Ca5Zr3Ge7TeO28 in Pm, treated as non-magnetic by DFT (r2SCAN) → enthalpy of formation -2.6 eV per atom
Fe5Ga3 in I4/mmm by DFT (r2SCAN) → enthalpy of formation -0.1 eV per atom